We ran PBEsol+D3(BJ) on Cu$_4$Zn$_2$SnGeSe$_8$ (C2) and found that its volume is 22.0 Å³/atom.
We ran r²SCAN on a neutral Si vacancy (site 2 of 5) in Si5C (P-3m1) (36-atom cell, Si-rich) and found that its formation enthalpy is 2.43 eV.